Calculated properties

DFT (r2SCAN) run on intermetallic AgAuZn [#194] finished: average volume per atom = 16 Å³/atom
r²SCAN+U+rVV10 shifted to the HSE06 gap run on potassium sodium iron chloride K3Na3FeCl8 [#12] finished: long-wavelength refractive index = 1.60, optical permittivity ε_opt = 2.55, refractive index n (λ = 589 nm) = 1.62, birefringence in the long-wavelength limit = 0.008, birefringence at a wavelength of 589 nm = 0.009, V-number = 44
r²SCAN+rVV10 run on barium bismuth sulfide Ba2BiS3 [#71] finished: absorption cross section per particle volume (C_abs/V) for a small sphere immersed in water, 400 to 700 nm = 8.2 μm²/μm³, absorption cross section per particle volume (C_abs/V) for a small sphere immersed in water, 700 to 1350 nm = 11 μm²/μm³
r²SCAN+rVV10 run on potassium gold thallium oxide K2AuTlO [#11] finished: effective mass of electrons along the crystallographic b axis = 0.18 m_0, electron effective mass at 16° from [101] = 0.90 m_0, electron effective mass at 18° from [10−1] = 5.4 m_0
r²SCAN+rVV10 run on rubidium thallium cadmium iodide RbTlCdI4 [#11] finished: dNN(Cd–I) = 2.76 Å, dNN(Tl–I) = 3.50 Å, dNN(Rb–I) = 3.61 Å
DFT (r2SCAN) run on Ca10(AsO4)6Se [#147] finished: hull distance = 0.0 meV per atom, cohesive energy = 5.16 eV atom⁻¹, ρ = 3.79 g cm⁻³
hybrid DFT (HSE06) run on C8H20N6O4S2 [P-1] finished: computed minimum direct band gap = 4.31 eV, computed energy gap including spin-orbit interaction = 4.24 eV
DFT (r2SCAN) run on silver lead rhodium fluoride Ag2PbRhF8 [#10] finished: dNN(Rh–F) = 1.94 Å, dNN(Ag–F) = 2.31 Å, dNN(Pb–F) = 2.47 Å
DFT (r2SCAN) run on cobalt manganese nitride CoMn3N4 [#121] finished: formation enthalpy = -0.3 eV atom⁻¹
r²SCAN+U run on Mg3FeSi2O8 [#14] finished: average iron spin moment with its induced spin polarisation included = 4 μ_B
DFT (r2SCAN) run on iridium copper germanide IrCuGe4 [#140] finished: average imaginary part of the interband relative permittivity (800–2500 nm) = 31
DFT (r2SCAN) run on intermetallic MgRuPtSn [#47] finished: Ru 4d PDOS per atom integrated over occupied states = 7.8, centre of gravity of the occupied Ru 4d states with respect to the Fermi energy = -2.16 eV, Pt 5d PDOS per atom integrated over occupied states = 9.2, centre of gravity of the occupied Pt 5d states with respect to the Fermi energy = -3.82 eV, Sn 5s PDOS per atom integrated over occupied states = 1.3, centre of gravity of the occupied Sn 5s states with respect to the Fermi energy = -8.89 eV
DFT (r2SCAN) run on thallium chromium protactinium sulfide Tl3Cr2PaS6 [#12] finished: average volume per atom = 23 Å³/atom
DFT (r2SCAN) run on Ca2AgIn7 [P-4m2] finished: avg. Bader charge (Ca) = 1.42 e, avg. Bader charge (Ag) = -0.53 e, avg. Bader charge (In) = -0.33 e
r²SCAN+rVV10 run on barium tin telluride BaSn5Te6 [#12] finished: electron density-of-states effective mass = 0.29 m_0, effective conduction band density of states (300 K) = 3.9e+18 per cm³, energy separation to the next conduction band = 0.20 eV, hole effective mass mh* = 0.15 m_0, valence-band density-of-states effective mass = 0.16 m_0, effective density of states for holes at T = 300 K = 1.7e+18 per cm³
DFT (r2SCAN) run on intermetallic BaNiGa3 [#63] finished: principal component of the electric field gradient at the barium site = 6.97 ×10²¹ V/m², asymmetry parameter of the electric field gradient at Ba = 0.04, Ba quadrupolar coupling constant CQ (absolute value) = 39.8 MHz, highest zero-field quadrupole resonance frequency of the Ba nuclei = 19.9 MHz, principal component of the electric field gradient at the nickel site = -0.41 ×10²¹ V/m², asymmetry parameter of the electric field gradient at Ni = 0.61
r²SCAN+rVV10 run on CsCd2ScBr8 [C2/m] finished: dNN(Cd–Br) = 2.52 Å, dNN(Sc–Br) = 2.64 Å, dNN(Cs–Br) = 3.64 Å
DFT (r2SCAN) run on intermetallic Sc2Mg3AgAu2 [#115] finished: imaginary part of the dielectric constant due to interband transitions at 3 eV = 10, imaginary part of the dielectric constant due to interband transitions at 5 eV = 9.9
r²SCAN+U run on Sr4Mn3O10 [Cmce] finished: antiferromagnetic-to-paramagnetic transition temperature = 26 K, mean-field ordering temperature = 98 K, paramagnetic Curie temperature θp = -124 K
DFT (r2SCAN) run on intermetallic Pd7Au3In [#1] finished: avg. Bader charge (Pd) = -0.06 e, avg. Bader charge (Au) = -0.16 e, avg. Bader charge (In) = 0.91 e
DFT (r2SCAN) run on intermetallic ScAu2Sn [#225] finished: ħω_p (intraband, unscreened) = 6.32 eV, lowest plasmon excitation energy = 12.42 eV, −ε′/ε″ (633 nm) = 0.59, solar absorptance of an opaque sample = 33 %, visible light transmission (VLT) through a 10 nm film = 27 %, average imaginary part of the interband relative permittivity (800–2500 nm) = 35
r²SCAN+rVV10 shifted to the HSE06 gap run on barium thorium antimonide BaThSb2 [#166] finished: ordinary refractive index at 589 nm = 3.40, index of refraction along c at a wavelength of 589 nm = 3.13
r²SCAN+rVV10 run on La4SnSeS2 [#10] finished: absorption cross section per particle volume (C_abs/V) for a small sphere immersed in water, 400 to 700 nm = 21 μm²/μm³, absorption cross section per particle volume (C_abs/V) for a small sphere immersed in water, 700 to 1350 nm = 13 μm²/μm³
hybrid DFT (HSE06) run on strontium cobalt gallium oxide Sr2CoGaO5 [#36] finished: computed minimum direct band gap = 3.31 eV
r²SCAN with spin–orbit coupling run on Sr3Al2TiO8 [P-3m1] finished: magnitude of the valence-band spin splitting = 0.00 meV, valence-band linear Rashba/Dresselhaus spin-splitting coefficient = 0.00 eV Å, SOC-induced conduction-band spin splitting = 0.00 meV, conduction-band spin-splitting coefficient α = 0.00 eV Å
r²SCAN+U run on strontium silver copper fluoride Sr2AgCuF8 [#2] finished: avg. Bader charge (Ag) = 1.25 e, avg. Bader charge (Sr) = 1.74 e, avg. Bader charge (Cu) = 1.40 e, avg. Bader charge (F) = -0.76 e
DFT (r2SCAN) run on intermetallic CoCuGa2 [#123] finished: colour parameter L* = 77, a* (CIELAB colour) = -2, b* coordinate in CIELAB colour space = 4, CIE 1976 a,b chroma = 4
r²SCAN+U+rVV10 run on FeC4O4·2H2O [#148] finished: elastic shear modulus = 11.2 GPa, Young modulus = 30.6 GPa, Poisson's ratio (μ) = 0.37, ρ = 1.86 g cm⁻³, B = 36.8 GPa, universal anisotropy index A^U = 3.4
r²SCAN+rVV10 shifted to the HSE06 gap run on Tl2CeSe2Cl2 [I4/mmm] finished: computed energy difference ΔE (absorption onset minus band gap) = 0.04 eV, direct-transition absorption onset at α = 10 × 10⁴ cm⁻¹ = 1.97 eV, direct optical absorption coefficient α at λ = 589 nm = 14 per μm, maximum theoretical PV efficiency for a 0.5-micrometer-thick absorber (direct absorption only) = 31.8 %
r²SCAN+rVV10 run on C20H20CoN2O8 [#2] finished: computed E_gap = 1.3 eV
r²SCAN+rVV10 shifted to the HSE06 gap run on NaMgPSO3·9H2O [#4] finished: refractive index n at 19° from [100] (λ = 589 nm) = 1.54, principal index of refraction at λ = 589 nm with vibration direction 39° from c = 1.55, RI at 589 nm (along b) = 1.57
DFT (r2SCAN) run on CoAuSnSe3 [Cmcm] finished: largest spin magnetic moment in an atom-centered sphere = 0.82 μ_B, stabilization energy of the best altermagnetic state over the best competing magnetic state = -131 meV per magnetic atom